Simulation summary

We ran r²SCAN on W₂PtAl₃ (R3̄m, No. 166) and found that its ρ_calc is 12.19 g/cm3, its mean nearest-neighbour distance is 2.550 Å, its unit cell dimension a is 5.085 Å, its unit-cell parameter c is 11.75 Å and its average of the 16 shortest interatomic distances from the W site is 2.960 Å.
When ZnRhF₆ (R3̄, No. 148) is calculated with GGA-PBEsol, the ρ_calc is 4.763 g/cm3, the mean nearest-neighbour distance is 1.933 Å, the unit cell dimension a is 5.005 Å, the unit-cell parameter c is 13.61 Å and the average of the 6 shortest interatomic distances from the Zn site is 2.016 Å.
When NbVRu₃Si₂ (R3m, No. 160) is calculated with r²SCAN, the ρ_calc is 8.193 g/cm3, the mean nearest-neighbour distance is 2.519 Å, the unit cell dimension a is 4.158 Å, the unit-cell parameter c is 20.43 Å and the avg. 1NN shell distance (Si site) is 2.754 Å.
When SnP₂ (Pa3̄, No. 205) is calculated with r²SCAN, the ρ_calc is 4.747 g/cm3, the mean nearest-neighbour distance is 2.317 Å, the unit cell dimension a is 6.323 Å and the average of the 6 shortest interatomic distances from the Sn site is 2.691 Å.
We ran r²SCAN on HgZn7S7Se (P3m1) and found that its ρ_calc is 4.841 g/cm3, its mean nearest-neighbour distance is 2.351 Å, its unit cell dimension a is 3.858 Å, its unit-cell parameter c is 25.59 Å and its average of the 4 shortest interatomic distances from the Hg site is 2.587 Å.
When BaCuPO₄ (I4̄, No. 82) is calculated with r²SCAN, the ρ_calc is 4.266 g/cm3, the mean nearest-neighbour distance is 1.777 Å, the unit cell dimension a is 5.741 Å, the unit-cell parameter c is 6.988 Å and the average of the 2 shortest interatomic distances from the O site is 1.805 Å.
When Nb4Ga2GeC (P-3m1) is calculated with r²SCAN, the ρ_calc is 7.829 g/cm3, the mean nearest-neighbour distance is 2.559 Å, the unit cell dimension a is 3.050 Å, the unit-cell parameter c is 15.68 Å and the avg. 1NN shell distance (Nb site) is 2.773 Å.
When UPb₂ (Cmmm, No. 65) is calculated with GGA-PBEsol, the ρ_calc is 13.72 g/cm3, the mean nearest-neighbour distance is 3.234 Å, the unit cell dimension a is 4.482 Å, the lattice parameter b is 14.76 Å, the unit-cell parameter c is 4.775 Å and the average of the 12 shortest interatomic distances from the Pb site is 3.345 Å.
We ran r²SCAN on Ca2TaO4 (I4/mmm) and found that its ρ_calc is 5.695 g/cm3, its mean nearest-neighbour distance is 2.064 Å, its unit cell dimension a is 3.979 Å, its unit-cell parameter c is 11.97 Å and its average of the 9 shortest interatomic distances from the Ca site is 2.679 Å.
In experiments on SnS2 (P-3m1), the density is 4.5 g/cm³ (288 to 298 K). We ran r²SCAN+D3(BJ) on SnS₂ (R3̄m, No. 166) and found that its ρ_calc is 4.368 g/cm3, its mean nearest-neighbour distance is 2.568 Å, its unit cell dimension a is 3.659 Å, its unit-cell parameter c is 17.99 Å and its average of the 3 shortest interatomic distances from the S site is 2.568 Å.
We ran GGA-PBEsol on MnFe₈Pd₂Ni (Pmm2, No. 25) (remark: doubtful) and found that its ρ_calc is 9.219 g/cm3, its mean nearest-neighbour distance is 2.487 Å, its unit cell dimension a is 3.560 Å, its lattice parameter b is 3.625 Å, its unit-cell parameter c is 10.79 Å and its average of the 12 shortest interatomic distances from the Pd site is 2.572 Å.
Experimentally, BaZrO3 (Pm-3m) has a density of 6.26 g/cm³ (pycnometry). We ran r²SCAN on BaZrO3 (I4/mcm) and found that its ρ_calc is 6.174 g/cm3, its unit cell dimension a is 5.946 Å, its unit-cell parameter c is 8.416 Å and its avg. 1NN shell distance (Ba site) is 2.949 Å.
When Hf₃ZrIn₂C₂ (P6̄m2, No. 187) is calculated with r²SCAN, the ρ_calc is 10.30 g/cm3, the mean nearest-neighbour distance is 2.488 Å, the unit cell dimension a is 3.322 Å and the unit-cell parameter c is 29.70 Å.
When Fe₂MnNi (Fm3̄m, No. 225) is calculated with r²SCAN, the ρ_calc is 7.789 g/cm3, the mean nearest-neighbour distance is 2.499 Å, the unit cell dimension a is 5.770 Å and the average of the 8 shortest interatomic distances from the Ni site is 2.499 Å.
When ordered Fe₇Al₀.₅Ga₀.₅ (Cmmm, No. 65) is calculated with GGA-PBEsol, the ρ_calc is 8.171 g/cm3, the mean nearest-neighbour distance is 2.417 Å, the unit cell dimension a is 5.714 Å, the lattice parameter b is 7.904 Å, the unit-cell parameter c is 7.907 Å and the average of the 8 shortest interatomic distances from the Ga site is 2.459 Å.
We ran r²SCAN on Mg2NbSb3 (Cmcm) and found that its ρ_calc is 5.683 g/cm3, its mean nearest-neighbour distance is 2.791 Å, its unit cell dimension a is 14.05 Å, its lattice parameter b is 7.257 Å, its unit-cell parameter c is 5.810 Å and its average of the 4 shortest interatomic distances from the Nb site is 2.789 Å.